First-principles data

| Crystal | Space group | Case | Method | Oxygen vacancy formation energy (oxygen-poor limit, E_F at midgap) [eV] |
|---|---|---|---|---|
| KLiO (potassium lithium oxide) | No. 64 | oxygen vacancy (V_O) | the study of a defect (r²SCAN, against HSE06's band edges) | 1.52 |
| Ga3O3N | R-3m | O vacancy | the study of a defect (r²SCAN, against HSE06's band edges) | 1.13 |